Computed values

Task: estimate the DFT-PBEsol result for the (11-20) face of ordered Cd0.8Zn0.2Se (space group R3m, no. 160) (8.5-Å-thick slab).
Answer: surface energy 0.3 J/m2

Q: What does DFT (LDA) give for the (100) face of ScAsTe (space group P4/nmm, no. 129) (5.8-Å-thick slab) (remark: doubtful: it includes the strain energy of another functional's geometry)?
A: The surface energy is 1.2 J/m2.

Q: What does DFT-HSE06 give for the (100) face of Sr3SiO (space group Pnma, no. 62) (7.1-Å-thick slab)?
A: The surface energy is 0.6 J/m2.

Q: What does DFT-r2SCAN give for the (10-10) surface of Pd6Ge2S (space group P-62m) (12.0 Å film)?
A: The surface energy is 1.3 J/m2.